First-principles data

Q: What does r²SCAN with a full core hole give for an O atom (neighbours Ga at 1.87 Å (which has 4 O), Zn at 1.99 Å (5 O), Zn at 2.03 Å (4 O), In at 2.29 Å (5 O)) in amorphous InGaZnO4 (cooled at 270 K/ps) (defect-free, quenched sample 8, rearranged to a lower form, 1 eV broadening, energy scale calibrated to ZnO's measured peak) (remark: not checked against measurements; a learned potential made the glass)?
A: The O K-edge XAS peak cross-section (1st of 4 peaks) is 0.86 Mb, the O K-edge XAS intensity at the top of peak 2 of 4 (as a cross section) is 0.92 Mb, the peak absorption cross section σ_peak at the oxygen K edge (3rd peak out of 4) is 0.95 Mb and the oxygen K-edge X-ray absorption cross section at peak 4 of 4 is 0.39 Mb.

Task: estimate the r²SCAN with a full core hole result for an O atom (neighbours Zn at 1.88 Å (which has 4 O), Zn at 1.89 Å (4 O), Zn at 1.90 Å (5 O)) in a-GaZnO (Ga:Zn = 1:2) (undefected host, quenched structure no. 1, broadening width 1 eV, energies corrected to reproduce the experimental peak in ZnO) (remark: not checked against measurements; a learned potential made the glass).
Answer: O K-edge XAS peak cross-section (1st of 3 peaks) 1.03 Mb, O K-edge XAS intensity at the top of peak 2 of 3 (as a cross section) 0.46 Mb and peak absorption cross section σ_peak at the oxygen K edge (3rd peak out of 3) 0.42 Mb